We ran HSE on an As_Mg center in cubic ordered Mg0.75Cd0.25Te (P-43m, no. 215) (ordered alloy) (remark: a charge may not be stable; a further charge may be stable) and found that its highest stable charge is 1 e and its lowest stable charge is -2 e. We ran r2SCAN+rVV10 with HSE06 band edges on a Si_Ge center in triclinic ordered GeSe0.25S0.75 (P-1, no. 2) (alloy with ordered site occupancy, 2i crystallographic site with 3 adjacent sulfur atoms, 2.44 Å away on average) (remark: a charge may not be stable; a further charge may be stable) and found that its highest stable charge is 2 e and its lowest stable charge is 0.00 e. When a Pb_Al center in cubic ordered Ga0.875Al0.125As (F-43m, no. 216) (ordered alloy) is calculated with HSE (remark: this method missed its lab check), the highest stable charge is 1 e and the lowest stable charge is 0.00 e. We ran HSE on a Gd_Sb center in orthorhombic Sb2Se3 (4c Wyckoff site, 6 Se neighbors, mean distance 2.95 Å) and found that its highest stable charge is 2 e. When a Ca_Mg center in normal spinel MgAl2O4 is calculated with DD-RSH-CAM (remark: a further charge may be stable), the highest stable charge is 1 e and the lowest stable charge is 0.00 e. When an Ag_i center in tetragonal PbTiO3 is calculated with HSE (remark: a further charge may be stable; a lower state may be missing; this method missed its lab check), the highest stable charge is 3 e and the lowest stable charge is 0.00 e. When vanadium (V, which isn't a vacancy) on Nb's site in B-Nb2O5 (C2/c) is calculated with HSE (remark: the carriers may be the host's own; a charge may not be stable; a further charge may be stable; this method missed its lab check), the highest stable charge is 2 e. When K on Zn's site in MgZnSe2 (P-4m2) (an ordered alloy) is calculated with r2SCAN+rVV10 with HSE06 band edges (remark: a further charge may be stable; this method missed its lab check), the highest stable charge is 0.00 e and the lowest stable charge is -1 e. We ran HSE on a Ni_Li center in LiNbO3-type LiTaO3 (remark: a further charge may be stable; this method missed its lab check) and found that its highest stable charge is 3 e and its lowest stable charge is -1 e. When a Li_Al center in cubic ordered In0.25Al0.75P (P-43m, no. 215) (ordered alloy) is calculated with DD-RSH-CAM (remark: a charge may not be stable), the highest stable charge is 4 e. We ran DD-RSH-CAM on a Pd_i center in rhombohedral BaTiO3 (remark: a lower state may be missing; a further charge may be stable; this method missed its lab check) and found that its highest stable charge is 4 e and its lowest stable charge is 0.00 e. When a W_Al center in cubic ordered Ga0.25Al0.75P (P-43m, no. 215) (ordered alloy) is calculated with HSE (remark: a charge may not be stable), the highest stable charge is 2 e. We ran HSE on an Ir_Al center in monoclinic Al7BN8 (Cm, no. 8) (atomically ordered alloy, substitution at the 4b Wyckoff site, 4 neighbouring N atoms, average site–N distance 1.90 Å) (remark: a charge may not be stable) and found that its highest stable charge is 3 e. We ran HSE on a Cu_Zn center in cubic ordered Mg0.25Zn0.75Se (P-43m, no. 215) (ordered alloy) (remark: this method missed its lab check) and found that its highest stable charge is 0.00 e and its lowest stable charge is -1 e. We ran HSE on an O_i center in luzonite Ga0.75Al0.25As (P-43m, no. 215) (ordered alloy) (remark: a lower state may be missing; a charge may not be stable; this method missed its lab check) and found that its highest stable charge is 0.00 e and its lowest stable charge is -2 e. When an Er_Si center in orthorhombic Si2CN4 (Aea2, no. 41) is calculated with r2SCAN with HSE06 band edges (remark: this method missed its lab check), the highest stable charge is 3 e and the lowest stable charge is -1 e. We ran HSE on interstitial Ti in InAl3As4 (P-43m) (an ordered alloy) (remark: a lower state may be missing; a charge may not be stable; a further charge may be stable; this method missed its lab check) and found that its highest stable charge is 3 e. When a Li_Ga center in tetragonal ordered Ga0.5Al0.5Sb (P-4m2, no. 115) (ordered alloy) is calculated with DD-RSH-CAM (remark: a further charge may be stable), the highest stable charge is 0.00 e and the lowest stable charge is -2 e. When Er incorporated on the Te sublattice in alpha-tellurium dioxide is calculated with r2SCAN with HSE06 band edges (remark: a further charge may be stable; this method missed its lab check), the highest stable charge is 2 e and the lowest stable charge is -1 e. When a Ge_Al center in rhombohedral LaAlO3 (R-3c, no. 167) is calculated with DD-RSH-CAM (remark: a lower state may be missing; a further charge may be stable; this method missed its lab check), the highest stable charge is 1 e and the lowest stable charge is -1 e. We ran DD-RSH-CAM on a Pb_Mo center in rhombohedral MoS2 and found that its highest stable charge is 0.00 e and its lowest stable charge is -2 e. We ran DD-RSH-CAM on a Si_Zn center in zinc blende ZnS and found that its highest stable charge is 2 e. When Pt on Al's site in Ga3AlP4 (P-43m) (an ordered alloy) is calculated with DD-RSH-CAM, the highest stable charge is 1 e. When a Bi_Se center in rock salt PbSe (Fm-3m, no. 225) is calculated with r2SCAN+rVV10 with HSE06 band edges (remark: this method missed its lab check), the highest stable charge is 0.00 e and the lowest stable charge is -1 e.